r2SCAN+rVV10 run on UO2(O2)·4H2O (C2/c) finished: maximum phonon wavenumber = 3555 cm-1, maximum longitudinal phonon frequency at the Gamma point = 3555 cm-1, mean phonon frequency = 989 cm-1, Debye temperature from the mean phonon frequency = 1898 K, width of the largest phonon bandgap = 1419 cm-1, zero-point energy = 184.0 meV atom⁻¹
HSE06 run on samarium tin fluoride SmSnF7 (P2_1/c) finished: ε∞ = 2.12, refractive index n = 1.46, optical anisotropy Δn = 0.005, electronic zero-frequency reflectivity R(0) = 0.035, electronic polarizability = 8.89 Å³ per formula unit
r2SCAN+SOC run on silver copper indium sulfide AgCuIn2S4 (I-42m) (remark: The undoped crystal's own electrons and holes change the coefficient by 10 μV/K or more up to 10¹⁹ per cm³ at 600 K and up to 10²⁰ at 900 K, and the second set's often at heavier doping and lower temperature too. Those values, of which some even have their sign reversed, hang on the gap, and on giving electrons and holes the same relaxation time. r2SCAN usually makes a gap too narrow. HSE06 gives these bands a gap of 1.09 eV) finished: intrinsic a-axis conductivity per unit relaxation time (σa/τ) at T = 300 K = 0.0054 ×10¹⁸ per Ω m s, intrinsic a-axis conductivity per unit relaxation time (σa/τ) at T = 600 K = 0.26 ×10¹⁸ per Ω m s, intrinsic a-axis conductivity per unit relaxation time (σa/τ) at T = 900 K = 1.2 ×10¹⁸ per Ω m s, intrinsic σ/τ along c at 300 K = 0.0045 ×10¹⁸ per Ω m s, intrinsic σ/τ along c at 600 K = 0.23 ×10¹⁸ per Ω m s, intrinsic σ/τ along c at 900 K = 1.0 ×10¹⁸ per Ω m s
r2SCAN run on antifluorite lithium telluride finished: formation energy per atom = -1.20 eV per atom [expt.: formation enthalpy -85 kcal/mol (298 K)]